First-principles data

| Crystal | Symmetry | Functional | Volume per atom [Å³ per atom] |
|---|---|---|---|
| CaH₂Pd | P4/mmm | r2SCAN meta-GGA | 12.0 |
| Cl₂O₃PoZn₂ | P2₁/m | r2SCAN+rVV10 | 16.9 |